Calculated properties

Within r2SCAN, magnesium tantalum oxide (MgTa4O11) (#5) is found to have an elastic shear modulus of 86 GPa and a modulus of elasticity in tension of 217 GPa.
Within r2SCAN, the (109) surface of Zr5Cu4 (I4/mmm) is found to have an E_surf of 1.7 J m⁻².
Within r²SCAN+rVV10, NaCuIn2Te4 (I-42m) is found to have an elastic shear modulus of 11 GPa and a modulus of elasticity in tension of 31 GPa.
When Mg2O4Si (forsterite, Pnma) is measured, the thermal conductivity is 3.3 W/(m K) (ceramic). Within r2SCAN, Mg2O4Si (#227) (temperature: 300) is found to have a c-axis κ_lat at room temperature from first-principles Boltzmann transport (r²SCAN) of 33.34 W m⁻¹ K⁻¹ and an increase in κL from natural abundance to isotopically pure at room temperature in r2SCAN of 3.8 %.